Calculations on a substitutional P impurity at the Te site in ZrSiTe (No. 129) (substituted fraction x = 1/16) with LDA (remark: doubtful: it includes the strain energy of another functional's geometry) yield a ΔE_sub of 0.24 eV. Calculations on a (100)-oriented surface of KCu3S2 (No. 12) (d_slab = 6.6 Å) with LAK (remark: doubtful: it includes the strain energy of another functional's geometry) yield a surface energy γ of 0.37 J/m². Calculations on a 2D sheet of W2MoS4Se2 (No. 8) (1L) with GGA-PBE yield a VBM depth below vacuum of 5.56 eV. With GGA-PBE, we obtain for a sheet of SnGeSb4Te4Se4 (remark: doubtful: it includes the strain energy of another functional's geometry) a mixing energy relative to isostructural SnGeSb4Te8 and SnGeSb4Se8 sheets of 15.27 meV atom⁻¹. Calculations on the (0001) surface of Ni2In3 (P-3m1) (16.1 Å film) with GGA-PBE yield an electron work function of 4.16 eV. Calculations on Re2AlB2 (Cmmm) with GGA-PBEsol yield a density of states within about 0.2 eV of the Fermi energy of 0.306 states/eV per atom. With LDA, we obtain for a (100)-oriented surface of ordered K0.8Na0.2Cl (No. 12) (d_slab = 12.8 Å) a surface energy γ of 0.53 J/m². With PBE+D3(BJ), we obtain for a 2D sheet of ordered Sn0.5Ge0.5SSe (No. 6) (1L) (remark: doubtful) an E_vac − E_CBM of 5.36 eV. With GGA-PBE, we obtain for InAlP2 (Cm) a density of 3.599 g/cm³, an average nearest-neighbor distance ⟨dNN⟩ of 2.427 angstrom and a mean In–neighbor distance (4 nearest neighbors) of 2.539 angstrom. With GGA-PBE, we obtain for Y4NiPt3Sb4 (No. 215) a Hill shear modulus of 49.07 GPa, a Young's modulus (Voigt–Reuss–Hill average) of 125.8 GPa, a highest phonon frequency at q = 0 for the cell used in the calculation of 199.4 cm-1, an E_mix (ref. YNiSb and YPtSb, both F-43m) of 8.176 meV atom⁻¹, a Poisson's ratio (Hill) of 0.281 and a speed of sound (longitudinal, polycrystalline) of 4.295 km s⁻¹. With PBE+D3(BJ), we obtain for a sheet of AlOF (Pmmn) (1 layer) an average nearest-neighbor distance ⟨dNN⟩ of 1.859 angstrom, a separation of the outermost nuclei along the surface normal of 4.067 angstrom, a lattice parameter along the a axis of 2.855 angstrom and a b-axis length of 3.671 angstrom. Calculations on a neutral Te-site vacancy (3-fold site) in rhombohedral Sb2Te3 (No. 166) ((0001) biaxial strain ε = +2%, 35-atom cell, Te-rich limit) with PBE+D3(BJ) yield a formation enthalpy of 1.73 eV. With GGA-PBEsol, we obtain for ZrPbH3 (No. 63) (remark: doubtful: it includes the strain energy of another functional's geometry) a formation energy per atom of -0.17 eV atom⁻¹. Calculations on a (110)-oriented surface of ordered Ge0.5Si0.5O2 (No. 20) (d_slab = 10.0 Å) with WC yield a calculated lowest direct band-gap energy E_dir of 3.643 eV. With GGA-PBEsol, we obtain for ordered Si0.75Ge0.25O2 (No. 5) a me* of 0.59 mₑ. With PBE+D3(BJ), we obtain for a neutral C-site vacancy (site 1 of 2) in 4H-SiC (32-atom supercell) a calculated widest band gap in the vicinity of the Fermi level of 0.830 eV and a calculated HOMO-LUMO gap of 0.000 eV. When undoped SiC (4H, P63mc) is measured, the band gap is 3.2 eV (300 K).